First-principles data

- CsMgAgS₂ in Cmme, No. 67, neutral point defect S_Ag, 30-atom cell: TASK net magnetic moment of the simulation cell (spin only) 0.997 μB, largest local magnetic moment (spin contribution) 0.300 μB
- Cd₄SSeTe₂ in I4̄2m, No. 121, point defect As_Se, 1 in 4: TPSS net magnetic moment of the simulation cell (spin only) 0.975 μB, largest local magnetic moment (spin contribution) 0.224 μB
- 3C-silicon carbide in F4̄3m, No. 216, point defect Re_Si, 1 in 27: r2SCAN meta-GGA (remark: doubtful: the moment doesn't fit the electron count, so bands are partly filled on this k-mesh) net magnetic moment of the simulation cell (spin only) 2.333 μB, largest local magnetic moment (spin contribution) 1.003 μB
- MgPbSSe in P2/m, No. 10, neutral point defect Pb_S, 32-atom cell: LAK net magnetic moment of the simulation cell (spin only) 2 μB, largest local magnetic moment (spin contribution) 0.874 μB
- NiRhF₆ in R3̄, No. 148, point defect O_F, 4.17% O: optB88-vdW (remark: doubtful: a missing or small moment may come from starting with too little spin, or none) net magnetic moment of the simulation cell (spin only) 10.98 μB
- InMn2GaO6 in R3, Pb substituting for Ga, 1 in 4: DFT (PBEsol) net magnetic moment of the simulation cell (spin only) 31 μB, largest local magnetic moment (spin contribution) 3.539 μB
- Si (silicon) in C2/m, No. 12, point defect Al_Si (site 1 of 4), 2.08% Al: r2SCAN meta-GGA (remark: doubtful) net magnetic moment of the simulation cell (spin only) 0.249 μB, largest local magnetic moment (spin contribution) 0.023 μB
- Cs₂NaMnH₆ in P3̄m1, No. 164, neutral point defect V_Mn, 60-atom cell: HISS net magnetic moment of the simulation cell (spin only) 13 μB, largest local magnetic moment (spin contribution) 2.730 μB
- SiN2 in Pa-3, Rh substituting for Si, 1 in 16: DFT (PBEsol) net magnetic moment of the simulation cell (spin only) 1 μB, largest local magnetic moment (spin contribution) 0.377 μB
- In2Al5As7 in R3m, Pb substituting for In (site 1 of 2), 1 in 6: r2SCAN meta-GGA (remark: doubtful) net magnetic moment of the simulation cell (spin only) 0.250 μB, largest local magnetic moment (spin contribution) 0.043 μB
- AlB₄N₅ in Imm2, No. 44, point defect C_N (next to 3 B), 1 in 25: DFT (PBEsol) net magnetic moment of the simulation cell (spin only) 1 μB, largest local magnetic moment (spin contribution) 0.266 μB
- BaBr2 in P31m, neutral Br vacancy (11-fold site), 27-atom cell: DFT (PBEsol) (remark: doubtful: the moment doesn't fit the electron count, so bands are partly filled on this k-mesh) net magnetic moment of the simulation cell (spin only) 0.753 μB, largest local magnetic moment (spin contribution) 0.013 μB
- MnI4 in P-1, Re substituting for Mn, 1 in 6: DFT-LDA (remark: doubtful: the moment doesn't fit the electron count, so bands are partly filled on this k-mesh) net magnetic moment of the simulation cell (spin only) 18.25 μB, largest local magnetic moment (spin contribution) 3.333 μB
- α-osmium tetraphosphide, point defect Mn_Os, 1 in 6: DFT (PBEsol) net magnetic moment of the simulation cell (spin only) 1 μB, largest local magnetic moment (spin contribution) 0.925 μB
- alpha-gallium oxide in R3̄c, No. 167, point defect Au_Ga, 6.25% Au: DFT (PBEsol) net magnetic moment of the simulation cell (spin only) 2 μB, largest local magnetic moment (spin contribution) 0.850 μB
- LiScAs2O7 in C2, neutral H interstitial, 33-atom cell: r2SCAN meta-GGA net magnetic moment of the simulation cell (spin only) 1 μB, largest local magnetic moment (spin contribution) 0.163 μB